Simulation summary

compound	system	theory	remark	gain of s electrons in the atom's sphere (relative to the same atom without the defect)
amorphous In-Ga-Zn oxide (In:Ga:Zn = 3:2:1)	In atom (with a share of the trapped electrons; neighbours O at 2.14, 2.15, 2.18, 2.24 and 2.39 Å; nearest metal In at 3.11 Å; 1.97 Å from the defect) at an O vacancy with one H 2.8 Å away (charge -1; as H on metal; the missing O was bonded to 4 In; the metals nearest to the vacant site are In at 1.7 Å, In at 2.0 Å, In at 2.2 Å, In at 2.4 Å and Ga at 3.4 Å)	r2SCAN	a learned potential made the glass; it may ionize in a larger cell; metals trap two of the electrons, and in HSE06 such forms are almost never as stable as charge +1	0.04